Computed values

crystal & system & method & remark & result \\
\hline
a-SiO2 (4.1 Si-CH3/nm²) & surface C atom (bonded to 3 H; 1.0 Å below the adsorbate-free surface's top heavy atom) beside reacted OH (bonded to the surface, from which CH3 came loose), adsorbate coverage of 0.69 per nm² & r²SCAN on r²SCAN+rVV10 geometries & one small patch, and a learned potential made the glass; other products may be lower & Bader charge of C (ground state) -0.17 e; local spin moment of C (ground state) 0.48 μB \\
bare Ru(0001) slab & C atom (bonded to 3 H and Si; one of 3 alike) of intact adsorbed SiMe3(OEt), adsorbate coverage of 0.99 per nm² & r²SCAN on r²SCAN+rVV10 geometries & at best metastable, as a reacted form is lower & Bader charge of C (ground state) -0.72 e; range of the initial-state C 1s shifts over the like atoms (highest less lowest) 0.37 eV \\
O(2×1)/Mo(110) with threefold-hollow adsorption at θ_O = 0.5 & C atom (in CO; bonded to O, and to 3 Mo of the surface) of reacted W(CO)6 (split into C5O5W (on Mo and O) and CO (on Mo)), adsorbate coverage of 0.89 per nm² & r²SCAN on r²SCAN+rVV10 geometries & other products may be lower & Bader charge of C (ground state) 0.61 e; Bader charge of C (with the core hole, counting its charge) -0.06 e; adsorbate's gain of Bader electrons with the core hole (which overstates the charge transfer) 1.13 \\
amorphous HfO2 bearing 6.7 OH groups per square nanometer & C atom (bonded to 3 H and Ga; one of 3 alike) of intact adsorbed GaMe3, adsorbate coverage of 0.84 per nm² & r²SCAN on r²SCAN+rVV10 geometries & one small patch, and a learned potential made the glass & Bader charge of C (ground state) -0.34 e; Bader charge of C (with the core hole, counting its charge) -1.19 e; adsorbate's gain of Bader electrons with the core hole (which overstates the charge transfer) 0.09; range of the initial-state C 1s shifts over the like atoms (highest less lowest) 0.15 eV \\